Computed values

SCAN+rVV10 run on L12 trinickel silicide, point defect Au_{Si}, 11.1% Au finished: DOS within ~0.4 eV of E_F = 0.827 states/eV per atom
r²SCAN run on HfNi2Ga (110) surface in Fm-3m, 4.2 Å film finished: work function Φ = 4.0 eV
PBEsol run on WSn3S4Se4 in R3m, point defect V_{Sn}⁰, 48-atom cell finished: DOS within ~0.4 eV of E_F = 0.354 states/eV per atom
HSE06 run on Ga2Al4P3As3 in Pmm2, point defect V_{Al}⁰ (site 2 of 4), 24-atom cell, from the pure elements (remark: doubtful: it includes the strain energy of another functional's geometry) finished: formation energy E_f = 5.3 eV
r2SCAN+rVV10 run on CaPb2O2Cl2 in C2/m, sheet, 1 layer finished: direction-averaged hole mass m_h (harmonic mean) = 5.521 m₀
PBEsol run on Fe5Co3PtNi in P4mm finished: elastic modulus C13 = 207.8 GPa, elastic modulus C33 = 260.2 GPa, elastic modulus C44 = 138.7 GPa, largest single-site spin moment (m_max) = 2.848 μB, Poisson's ratio (Voigt–Reuss–Hill average) = 0.340, speed of sound (longitudinal, polycrystalline) = 5.611 km/s
PBEsol run on Cs4RhO4 in I4/m (remark: not the ground state) finished: elastic modulus C44 = 3.53 GPa, largest single-site spin moment (m_max) = 1.367 μB, Poisson's ratio (Voigt–Reuss–Hill average) = 0.354, speed of sound (longitudinal, polycrystalline) = 2.496 km/s, polycrystalline transverse sound velocity = 1.186 km/s, θ_D from the mean sound velocity = 138.0 K
HSE06 run on ordered W0.75Mo0.25STe, nanosheet finished: EA = 3.6 eV
r2SCAN+D3(BJ)-ATM run on AcScO3 in Imma, Zr substituting for Ac, 1 in 8 finished: substitutional energy = 3.5 eV
PBEsol run on MoN in P63/mmc, Hf substituting for Mo (site 1 of 2), 1 in 36 finished: DOS within ~0.4 eV of E_F = 0.411 states/eV per atom
rVV10 run on SnZnSeTe in Cm, point defect V_{Se}⁰, 36-atom cell, from the pure elements finished: formation energy E_f = 1.7 eV
HSE06 run on IrCoSi in P4/nmm, point defect Fe_{Ir}, 1 in 8 (remark: doubtful: the cells may be in different spin or electronic states, so their differences needn't come from the stated change) finished: DOS within ~0.4 eV of E_F = 0.176 states/eV per atom, total spin magnetic moment of the cell = 15.88 μB
HSE06 run on ordered Sr0.375Ca0.625 in Cmmm, point defect Y_{Sr} (next to 10 Ca and 2 Sr), 16.7% Y finished: DOS within ~0.4 eV of E_F = 0.953 states/eV per atom
HSE06 run on Fe2Nb2O7 (010) surface in C2/m, 8.1 Å film (remark: doubtful: this k-mesh is coarse for a metal) finished: EA = 3.3 eV
optB86b-vdW run on ordered Sc0.5In0.125Al0.375N in R3m finished: calculated maximum bandgap in the neighbourhood of the Fermi energy = 0.397 eV, calculated E_LUMO − E_HOMO = 0.397 eV
r²SCAN run on TiCrN2 in P-3m1, In substituting for Cr (site 2 of 2), 1 in 12 (remark: not the ground state) finished: DOS within ~0.4 eV of E_F = 0.257 states/eV per atom, spin polarization ratio near the Fermi energy = -11.86 %, total spin magnetic moment of the cell = 29 μB, largest single-site spin moment (m_max) = 2.664 μB